First-principles data

Within N12, Li3NpSe4 [Fmmm] (remark: doubtful: it includes the strain energy of another functional's geometry) is found to have an enthalpy of formation of -1.01 eV per atom.

Within SCAN, Ca3IrO6 [Fm-3m, cubic] (remark: doubtful: a missing or small moment may come from starting with too little spin, or none) is found to have a D(E) averaged from about 0.2 eV below to about 0.2 eV above E_F of 0.664 states/eV per atom and a largest single-site spin moment (m_max) of 0.000 μB.

Within r2SCAN, Sc2GaAl2N5 [I-4m2, tetragonal] is found to have a volume per atom of 12.2 Å^3/atom.

FeCuSb2O6 [R3] was studied in HLE17 (remark: doubtful: the run may have ended in a false, metastable or unconverged electronic or spin state), where its D(E) averaged from about 0.2 eV below to about 0.2 eV above E_F equals 0.708 states/eV per atom, its degree of spin polarisation around E_F equals -14.73 % and its largest single-site spin moment (m_max) equals 2.203 μB.

GeH2ClI [Pna21] was studied in r2SCAN0, where its calculated E_g (direct) equals 5.662 eV.

Within PBEsol, Hf8FeCoZn2 [I4/mmm, tetragonal] is found to have a D(E) averaged from about 0.4 eV below to about 0.4 eV above E_F of 0.755 states/eV per atom, a degree of spin polarisation around E_F of -4.95 %, an arithmetic mean of the Voigt and Reuss shear moduli of 59.66 GPa, a Hill Young's modulus E_H of 155.4 GPa, an elastic constant C11 of 201.6 GPa and an elastic constant C12 of 97.15 GPa.

Ga7P2As3Sb2 [R3m, rhombohedral] was studied in PET-MAD-S 1.6+D3(BJ) (machine-learned potential), where its volume per atom equals 23.3 Å^3/atom.

Within HSE06, Mn8Sn [I4/mmm, tetragonal] ([001] axis strained uniaxially by +2%) is found to have a D(E) averaged from about 0.2 eV below to about 0.2 eV above E_F of 0.486 states/eV per atom, a ΔE vs. the undeformed cell of 3.145 meV atom⁻¹ and an axial stress under uniaxial loading (tensile positive) of 4.424 GPa.

Within HSE06, Mn2Ag2AsS6 [C2/m] (C2/m order with 67% unlike pairs) (remark: not the ground state) is found to have a calculated bandgap energy of 0.00 eV.

2H-carborundum (starting prototype: wurtzite) was studied in PBEsol, where its structural energy difference relative to the P63mc form equals 3.15 meV atom⁻¹.

FeAuBi4 [P2/m, monoclinic] was studied in optB88-vdW (remark: doubtful: it includes the strain energy of another functional's geometry), where its enthalpy of formation equals 0.26 eV per atom.

Tl2NbO3F [I4mm, tetragonal] (-1.5% strain along [100], no Poisson relaxation) was studied in r2SCAN, where its calculated bandgap energy equals 2.22 eV.

Within PBEsol, Co4Au5In [P4/mmm, tetragonal] is found to have a magnetization M of 0.66 μ_B/atom.

Fe8Co3Pt2Ni3 [Amm2] (-0.8% biaxial strain in the (100) plane) was studied in PBEsol, where its maximum first-shell bond length around cobalt equals 2.608 Å and its perpendicular strain ε_⊥ along the (100) normal equals 0.732 %.

Mg7S5Se2 [R-3m, rhombohedral] was studied in r2SCAN, where its hole effective mass m_h* harmonically averaged over directions equals 0.567 m_0.

Within r2SCAN, C6H28N6S6Si2 [P-1] is found to have a Debye temperature Θ_D from the average sound velocity of 339.1 K.